Simulation summary

Li2O3Ti(010) slab (No. 15), 4.3-Å-thick slab; WC; electron affinity: 3.75 eV
Ta3W2Mo, (100) film, about 8 Å thick (on the ordered crystal's own axes), with Ru for the outermost W; PBEsol; mean distance to the nearest neighbour: 2.606 Å; height between the outermost atoms: 7.050 Å; distance from a replaced site to the nearest atom of the rest of the film: 2.429 Å
Al3As2P (No. 5); HSE06; energy of formation: -0.66 eV/atom
CN5Nb2Ti4 (No. 12), O_N (site 3 of 3), 1/15 substitution; TM; density of states within about 0.4 eV of the Fermi level: 0.406 states/eV per atom
In5NP4 (I-4), As substituting for P, 1 in 16; LDA; theoretical gap between filled and empty levels: 0.000 eV
Al5N4As (Cm), Se substituting for N (site 1 of 2), 1 in 12; PBEsol; density of states within about 0.4 eV of the Fermi level: 0.093 states/eV per atom
sulphotsumoite (Bi3STe2), Pt_Bi (next to 3 S), 1/18 substitution; rVV10; substitution energy: 1.44 eV
K2Rh2Se3S (Cm); HSE06; theoretical band gap: 1.90 eV
Y2PTe (R-3m), As substituting for P, 7.69% As; r2SCAN+SOC; density of states within about 0.4 eV of the Fermi level: 0.347 states/eV per atom
CsRbLa2O4 (P-6m2), Hf substituting for La, 1 in 8; r2SCAN+D3(BJ); theoretical widest gap near the Fermi level: 3.411 eV; theoretical gap between filled and empty levels: 0.000 eV
AuSbSr2 (No. 225); PBEsol; theoretical smallest direct gap: 0.668 eV
Pb4SSe3(010) slab (No. 12), 8.6-Å-thick slab; HISS; theoretical smallest direct gap: 2.005 eV
CdCs2S2 (No. 72), Ga_Cd, 1/6 substitution; HSE06; lattice constant a: 7.471 Å; lattice constant b: 13.98 Å; lattice constant c: 6.780 Å; mean distance from the doped site to its 4 nearest neighbours: 2.552 Å; change in volume per atom: -0.240 %
AsSU(100) slab (No. 129), 7.6-Å-thick slab; LDA; density of states within about 0.2 eV of the Fermi level: 2.219 states/eV per atom; spin polarisation near the Fermi level: 80.99 %; largest spin moment on one atom: 1.688 μB
orthorhombic GeMgN2 (No. 33), P_N (site 2 of 2), 1/16 substitution; MS2 (remark: doubtful: it includes the strain energy of another functional's geometry); substitution energy: 1.88 eV
Br4I2K2Ti(001) slab (No. 12), 6.2-Å-thick slab; TPSS; theoretical smallest direct gap: 1.364 eV